At the HISS level, an oxygen vacancy next to a substitutional niobium impurity at the hafnium site in m-HfO2 (on the O site with 4 Hf neighbours at a mean 2.20 Å, net spin 2 μB at charge -1 and 1 μB at charge -2) shows a mass-weighted structural difference ΔQ = (Σ mi ΔR_i²)^½ between charge states -1 and -2 of 2.43 amu^½ Å and a peak atomic displacement for the -1/-2 charge-state pair of 0.16 Å. According to HSE06 (partly with r2SCAN force constants) + T-matrix, a substitutional calcium impurity at the silicon site in zincblende SiC (charge +1, 3 unpaired electrons) (remark: not checked against measurements; the defect's scattering is probably a little low; a weak resonance can come from the cell's size; leaves out scattering by the defect's spin or reorientation; from a small supercell, whose images affect the defect strongly) has a resonant frequency of phonon–defect scattering of 2.3 THz. According to r2SCAN + Boltzmann transport with a constant mean free path, Lu3Ru (space group Pnma) (r2SCAN structure, axes c < a < b) (remark: this method missed its lab check; the bands' parts of the mean Hall coefficient nearly cancel, so unequal scattering could change even its sign) has an initial slope dρ_H/dB of the ordinary Hall resistivity for B ∥ a at 295 K (negative if electron-like) of -7.66 ×10⁻¹⁰ m³/C, an ordinary low-field Hall coefficient RH for B ∥ b at 295 K (negative for electrons) of -14.0 ×10⁻¹⁰ m³/C, a low-field ordinary RH (295 K, H ∥ c) of -0.612 ×10⁻¹⁰ m³/C and a direction-averaged initial slope dρ_H/dB of the ordinary Hall resistivity at 295 K (negative if electron-like) of -7.42 ×10⁻¹⁰ m³/C. According to ωB97X-D3(BJ), gaseous FeCl(CO)2⁻ (triplet, anion of: dicarbonylchloroiron) has a Hirshfeld partial charge on iron of -0.01 e, a Hirshfeld partial charge on chlorine of -0.45 e, a q_Hirshfeld per CO ligand of -0.27 e, an unpaired spin population on iron from Hirshfeld analysis of 2.42, an unpaired spin population on chlorine from Hirshfeld analysis of 0.09 and a Hirshfeld spin population per carbonyl ligand of -0.25. At the ωB97X-D3(BJ) level, gaseous Co(tmeda)⁻ (triplet, in loosely held pieces, anion of: (tetramethylethylenediamine)cobalt) shows a shortest Co–N distance of 4.631 Å. At the RPBE//rev-vdW-DF2 level, cyclo[CH2CH2CH2CH2CH2] adsorbed on Si-terminated hexagonal MoSi2(10-11) (remark: the same calculation in rev-vdW-DF2 missed its lab check) shows an adsorption energy (negative values indicate binding) of 0.21 eV and a formation energy referenced to gas-phase CH4 and H2 of 4.32 eV. According to optB86b-vdW, an AbbA CbA-stacked antiparallel heterobilayer of ZrSe2 on GaSe (sites lettered from the bottom, anions in capitals, strained to a common lattice) (remark: not checked against measurements) has a potential step (top vacuum minus bottom vacuum) of -98.6 mV, an ω_shear (rigid layers) of 16.7 cm⁻¹ and a layer-breathing mode (LBM) frequency for rigid layers of 29.1 cm⁻¹. At the PBEsol level, the band of the bend of OH bonded to Si (the lower in wavenumber of 2 such; one mode per cell) at the reacting site before the step O-H* + O-Hf(NEtMe)3* → (O)2Hf(NEtMe)2* + HNEtMe (earlier: Hf(NEtMe)4 binds at O-H and loses NEtMe as HNEtMe) on amorphous SiO2 with 4.1 OH/nm² (1.5 nm² cell) (remark: not checked against measurements; one small patch, and a learned potential made the glass; rough, from few k-points) shows an in-plane IR intensity per cell (x + y) of 480 km/mol. According to rev-vdW-DF2, CH3NCH2CH* → CH3N* + CH2CH* on Ni/Si-terminated NiSi(111) (remark: this method missed its lab check) has an Ea from the adsorbed reactant of 1.33 eV. At the rev-vdW-DF2 level, the reaction cyclo[CCCCHCH(O)CH]* → cyclo[CCCCCH(O)CH]* + H* on Mo(110) shows a d(C–H) at the transition state for the bond being cleaved of 1.56 Å, an abs(ν_imag) at the TS, rigid slab of 1134 cm⁻¹, a net Bader charge of the adsorbate at the transition state of -2.85 e and a ZPVE correction to the forward barrier height of -0.18 eV. At the HISS level, a near-interface Si dangling bond backed by three O, SiO2 on Si(001) (3.1 Å into the amorphous SiO2 from interface 1, Fermi level at the VBM of Si, against H2 molecules) (remark: one site in one model; not checked against measurements) shows a defect formation energy with the hydrogen-passivated site as the starting structure, charge +1 of 1.66 eV, a defect formation energy with the hydrogen-passivated site as the starting structure, charge 0 of 2.09 eV and a defect formation energy with the hydrogen-passivated site as the starting structure, charge -1 of 3.98 eV. According to r2SCAN+rVV10 with PBEsol's Born charges and ε∞, a (001)-oriented TiO2/ZrO2 superlattice in the rutile structure (5 and 1 cation planes in turn, stress-free, space group Cmcm, the ideal rutile cell's axes a ≤ b, single domain at 0 K and fixed strain) (remark: this method missed its lab check; the rutile cell can't hold a distortion that may lower it; undoped rutile TiO2 comes out much too soft) has a cross-plane relative permittivity εr between applied fields of ±1 MV/cm of 252, a field-induced out-of-plane polarization at 1 MV/cm of 22.18 μC cm⁻² and an energy storage density at 1 MV/cm perpendicular to the layers of 8.24 J/cm³. According to ωB97M-V/C-PCM//B3LYP-D4, the aqueous cleavage of the Si-H bond of SiHF2-H by water (3 further explicit waters, in pure water, associative path) (remark: this method missed its lab check) has a Gibbs free energy barrier at 25 °C (largest rise from the reactants or any preceding minimum) of 75.6 kJ mol⁻¹ and a log10 of the Eyring rate constant per bond (s⁻¹) in pure water at 25 °C of -0.5. According to r2SCAN+rVV10, the etch step *IrBr2 + *Br → IrBr3(g) (the Ir is an adatom, and takes Br from the terrace) on Ir(111) with 3.9×10¹⁴ cm⁻² Br adsorbed on the terrace (1.02 nm² cell) (remark: not checked against measurements; a higher saddle may lie on the way; the saddle may be that of another motion) has an energy barrier of 0.15 eV and a reverse barrier from the adsorbed products of 0.09 eV. At the a collision-limit estimate on ωB97M-V//PBE0-D3(BJ) with Lindemann falloff level, the gas-phase reaction MoOCl3 → MoCl3 + O (remark: not checked against measurements) shows an upper-limit log10 k (k in s⁻¹) at 300 °C with 100 Pa of N2 as bath gas of -34.8. At the ωB97M-V//ωB97X-D3(BJ) level, WCl⁺ formation from gas-phase WClBr (e⁻ + WClBr → WCl⁺ + Br + 2e⁻) (remark: not checked against measurements; a ground state's spin is unsure) shows a 0 K thermochemical threshold energy of 11.76 eV. At the r2SCAN-D4//ωB97X-D3(BJ) level, the gas-phase dissociation Nb(NtBu)Br3 → Nb(NtBu)Br2 + Br (remark: not checked against measurements) shows a dissociation energy at 0 K of 4.03 eV. At the r2SCAN+rVV10//rev-vdW-DF2 level, the CCHCHCCHC/Co(0001) adsorption system (remark: the same calculation in rev-vdW-DF2 missed its lab check; its magnetic state may differ from rev-vdW-DF2's) shows a formation energy referenced to gas-phase CH4 and H2 of 8.57 eV. At the LAK on r2SCAN geometries level, a Zn atom (bonded to 4 O; 3.99 Å from the defect) at an O vacancy (charge +2; the missing O was bonded to 1 In and 3 Zn; nearest metals Zn at 2.0 Å, Zn at 2.3 Å, In at 2.6 Å, Zn at 2.7 Å and Zn at 3.3 Å) in In-Zn-O in the amorphous phase (In:Zn at. ratio 1:3) (remark: such values missed their lab check; a learned potential made the glass) shows a ⁶⁷Zn NMR quadrupolar coupling parameter C_Q of 21.3 MHz. At the HSE06 on r2SCAN geometries level, a Ga atom (bonded to 5 O at 1.88 to 2.02 Å) in Ga-Zn-O in the amorphous phase (Ga:Zn at. ratio 1:1) (defect-free, quenched sample 2) (remark: such values missed their lab check; a learned potential made the glass; the sign means little, as η is near 1) shows a ⁷¹Ga quadrupolar coupling constant C_Q of 12.9 MHz. At the r2SCAN+rVV10 level, a cluster of 4 Sb atoms on graphene (lowest form found, unreacted with the surface) (remark: this method missed its lab check) shows an energy gain per atom on clustering of isolated adatoms (positive if clustering is favourable) of 2.22 eV, an energy cost of splitting off one atom as an isolated adatom of 3.71 eV, a cohesive energy per atom of the adsorbed cluster, including its bonding to the surface, vs. free atoms (positive = bound) of 2.39 eV and an energy cost of dividing into two surface-bound clusters with 2 and 2 atoms of 3.24 eV. At the RPBE//rev-vdW-DF2 level, IrAl(110) (Al/Ir termination) with a cyclopentadienyl adlayer (1.02 nm² cell) (remark: not checked against measurements) shows an average formation energy per adsorbate with respect to CH4 and H2 gases, 1.0 adsorbates/nm² of 6.36 eV, an average formation energy per adsorbate with respect to CH4 and H2 gases, 2.0 adsorbates/nm² of 6.44 eV and an average formation energy per adsorbate with respect to CH4 and H2 gases, 3.9 adsorbates/nm² of 6.94 eV. According to r2SCAN-D4//ωB97X-D3(BJ) (ωB97X-V for some structures), the reactant complex of the gas-phase silylation Ni(tmeda)Cl2 + Si2H6 → Ni(tmeda)(SiH3)Cl + SiH3Cl (triplet; tmeda: tetramethylethylenediamine) (remark: not checked against measurements) has an enthalpy relative to the separated reactants at 298 K of -20.2 kJ mol⁻¹. According to r2SCAN+rVV10, a vacuum-separated ZrO2 (001) slab containing 4 cation layers and constructed from the monoclinic structure (space group P21/c) (with 2 × (O replaced by 2 F) on each face per 27 Å² cell) (remark: not checked against measurements) has an average bond length d of surface F atoms with 1 cation neighbor of 1.89 Å, a ⟨q_Bader⟩ for surface F coordinated by 1 cation of -0.66 e, an average bond length of 2-fold coordinated surface F of 2.11 Å, a Bader partial charge averaged over surface fluorine atoms bridging 2 cations of -0.75 e, an average bond length of 3-fold coordinated surface O of 2.11 Å and a Bader partial charge averaged over surface oxygen atoms bridging 3 cations of -1.31 e. At the HSE06 on r2SCAN geometries level, a Zn atom (bonded to 4 O; 3.01 Å from the defect) at interstitial H (charge -1; as H on metal; nearest metals Zn at 1.6 Å, Zn at 1.7 Å, Ga at 2.3 Å, Zn at 2.9 Å and Zn at 3.0 Å) in amorphous mixed oxide of indium, gallium and zinc in the atomic proportions 1:3:6 (remark: such values missed their lab check; a learned potential made the glass; usually not the lowest form at this charge) shows a ⁶⁷Zn NMR quadrupolar coupling parameter C_Q of 19.8 MHz. According to transition-state theory on rev-vdW-DF2//r2SCAN+rVV10, the reaction Mo(PhEt)2 → Mo(PhEt)* + PhEt* (Mo(PhEt)2 = bis(ethylbenzene)molybdenum) at a full inhibitor layer of trimethoxy(propyl)silane (bound by Si(nPr)(OMe)3 → SiC5H13O2* + CH3O*; 1.7 per nm²), less one molecule per cell, on bare TiN(100) surface (1.78 nm² cell, gas at 10 Pa) (remark: not checked against measurements; a by-product's leaving isn't counted; a spectator ligand has slipped on or left its metal; an unconfirmed saddle; its electronic state is in doubt; with estimated vibrations) has a log10(net TOF / s⁻¹) at 150 °C, without competing reactions of -17.2, a log10(net TOF / s⁻¹) at 250 °C, without competing reactions of -14.3 and a log10(net TOF / s⁻¹) at 350 °C, without competing reactions of -12.3. At the PBE0-D3(BJ) on r2SCAN+rVV10 geometries level, one Ne atom in amorphous SiC:H dielectric whose H atomic fraction is 42% (represented by Si40C44H60) (at one cell's lowest site, centred 2.33 Å from the nearest atom of the undisturbed glass, closest contact Ne to H 2.38 Å) (remark: not checked against measurements; the glass is a bond-switching model) shows a ΔE_sol (free gas → dissolved state, negative if exothermic) of -0.01 eV. At the r2SCAN+rVV10 on rescaled rev-vdW-DF2 geometries level, subsurface F_i in CoSi2(111) (Si termination) (2.0 F atoms/nm², most stable site 2.58 to 5.16 Å deep) (remark: the same calculation in rev-vdW-DF2 missed its lab check on pure metals; the thin clean slab is slightly more stable with its upper planes slid) shows a F absorption energy relative to gas-phase HF − ½ H2 (negative = exothermic) of 2.66 eV and a relative energy (on-surface fluorine taken as zero) of 3.91 eV. According to LDA, wz-Al0.75Sc0.25N with a cation-site La concentration of 16.7% ((0001) film at +3% biaxial strain, one quasi-random Al28Sc12La8N48 cell) (remark: not checked against measurements) has a lattice parameter a of 3.440 Å and a lattice parameter c of 4.926 Å. According to r2SCAN + spin-orbit coupling, cubic intermetallic PdHg (space group P213) (r2SCAN structure) has a ⟨vF⟩ of 6.89 ×10⁵ m/s. According to r2SCAN, B_i at the Σ5 (210)[001] STGB of CsCl-type RuAl (one solute atom per 1.19 nm²) (remark: not checked against measurements) has an E_seg,min (bulk interstitial reference in RuAl, negative = bound) of -1.20 eV. At the PBE0-D3(BJ) level, gaseous Te(tBu)2 shows a permanent electric dipole moment of 1.53 D, an ε_HOMO of -5.56 eV, a calculated HOMO–LUMO gap of 5.30 eV, a ZPE of 637.7 kJ mol⁻¹, an absolute entropy at 298 K (standard state) of 459 J/(mol K) and a harmonic wavenumber of the strongest infrared band of 3023 cm⁻¹.